Simulation summary

Calculations on orthorhombic TaWAl (space group Fmm2) with GGA-PBEsol (remark: without LO-TO splitting) yield an ω_max(Γ) of 344 cm-1. Calculations on Ti2V4CN5 (space group P3m1) with HSE yield a net spin moment of 0.2 μB/atom. Calculations on PtBiS (space group P213) with GGA-PBEsol yield a Poisson's ratio from the Hill-averaged bulk and shear moduli of 0.352, a longitudinal acoustic velocity (polycrystalline average) of 3.732 km s⁻¹, an aggregate shear-wave velocity VS of 1.784 km s⁻¹ and a Debye temperature (elastic) of 217.4 K. With r²SCAN, we obtain for Mg2CdO3 (space group I4/mmm) (on the lattice of Mg2ZnO3) a computed direct band gap of 4.330 eV.